Calculated properties

BaPb3O4 [P-62c]; r2SCAN+rVV10; crystallographic density Dx 8.42 g/cm3; energy relative to the most stable decomposition products -13 meV per atom; cohesion energy 4.58 eV atom⁻¹
inverse spinel nickel aluminate [Imma]; HSE06; calculated bandgap 5.08 eV; vs lab value: NiAl2O4 (spinel, Fd-3m): optical gap = 3.34 eV (ceramic, 298 K, direct-transition plot, UV-Vis absorption)
MnB4 (manganese tetraboride) [Pnnm], (101) surface; RPBE; DFT-RPBE adsorption energy E_ads of H -0.56 eV; energy of adsorption of OH (GGA-RPBE) -0.99 eV; ΔE(*H) − ΔE(*OH) (GGA-RPBE) 0.43 eV
Sr4Ti3O10 [I4/mmm]; r²SCAN (remark: without LO-TO splitting); maximum zone-center phonon frequency (no LO-TO splitting) 737 cm⁻¹
TiO (titanium monoxide) [P-62m]; r2SCAN+rVV10; E_f -2.87 eV atom⁻¹; vs lab value: TiO (phase not stated): formation enthalpy = -519.7 kJ/mol (298 K)
WRu2 [Cmcm]; r²SCAN; V/N 14.3 Å^3/atom
(101)-oriented Ag7CuGa8Se8S8 surface [P1]; r²SCAN; surface energy 0.39 J m-2
YAl2 (yttrium dialuminide) [I41/amd], (112) surface; r²SCAN; surface energy 1.12 J m-2
Nb3SeS3 [P63/m]; r2SCAN+D4; crystal elongation from the Wulff construction 1.33; Wulff shape flatness 1; proportion of the equilibrium particle surface occupied by the dominant facet type 53 %; average surface energy γ_avg of the Wulff particle 0.89 J m-2; 5 nm particle formation energy -1.071 eV atom⁻¹; Wulff shape sphericity Ψ 0.93
(001)-oriented HfCu2 surface [I4/mmm]; r²SCAN; surface energy 2.05 J m-2
Ge3TeSe2 [P3m1]; the study of doping limits (r2SCAN+rVV10, against HSE06's band edges); CBM energy minus n-type Fermi-level pinning energy 0.59 eV; VBM-referenced Fermi energy at the hole-doping limit -0.50 eV; min(n-type doping limit below CBM, p-type doping limit above VBM) -0.50 eV
NiV11O18 [P1]; r²SCAN; E_f -2.56 eV atom⁻¹
(210)-oriented B20 PdGa surface; r²SCAN (remark: on (210), with the saddle 0.03 eV below the gas); DFT-r2SCAN reaction barrier for H2S dissociation starting from the free molecule and clean surface 0.00 eV
Zr3GeN2 [P63/mmc], neutral N vacancy, N-rich; r²SCAN; E_form 3.71 eV
SrLaAl3O7 [Cmm2]; r²SCAN; r2SCAN high-frequency relative permittivity 3.10
CaMoN2 [P63/mmc], non-spin-polarized; r²SCAN; calculated Eg^dir 1.16 eV
ordered Ga0.125Al0.875N [Cm]; r²SCAN; compression modulus 209 GPa
Nb5Ge4 [Pnma]; r²SCAN; mean energy for a set of vacant lattice sites 0.63 eV
MoGa2 [P6222]; r²SCAN; E_f -0.05 eV atom⁻¹
Gd2Co2Hg [Cmmm]; r²SCAN; maximum on-site magnetic moment 7.26 μB; magnetisation μ0M 1.41 T; magnitude of the spin polarisation of the Fermi-level density of states 31 %; energy of the lowest non-ferromagnetic order relative to the ferromagnetic state -90 meV per magnetic atom
InSiS3 [P-31m]; r²SCAN; modulus of elasticity in shear 15 GPa; modulus of elasticity 37 GPa
LiGe2N3 [Cmc21], O substituting for N; the study of a defect in HSE06 (on r2SCAN's structures); EA − E_VBM of the defect (HSE06) 3.81 eV; HSE06-calculated depth ΔE of the deepest defect level from the closer of Ec and Ev 0.57 eV; HSE06 donor transition level of the dopant below the conduction-band minimum 0.57 eV
La6InSi2 [Immm]; r²SCAN; mean energy for a set of vacant lattice sites 1.25 eV
NaGaGeS4 [I-4], (110) surface, atoms: as cut; r2SCAN+rVV10 (remark: from the mean of two faces 0.7 eV apart); IE (semilocal DFT) 6.60 eV; electron affinity at the semilocal level 3.35 eV
(100)-oriented Pd7Ge surface [Fm-3m]; RPBE; surface energy 1.17 J m-2
Ba7Ir6O19 [C2/m]; r²SCAN; calculated Eg^dir 0.28 eV
HfMoO4 [Cmmm], neutral O monovacancy, O-rich growth conditions; r²SCAN; E_form 5.43 eV
Lu24Cu23BO72 [P-1]; r2SCAN+U; V/N 10.9 Å^3/atom
HgCd2Se3 [Cc]; r²SCAN; r2SCAN high-frequency relative permittivity 8.32
La2MgRuO6 [P21/c]; r²SCAN; V/N 12.3 Å^3/atom
Au2InAlSe4 [I-4]; r2SCAN+rVV10; magnetic moment 0.00 μ_B/atom
MgCuAl3 [Pnma]; r2SCAN+rVV10; magnetic moment 0.00 μ_B/atom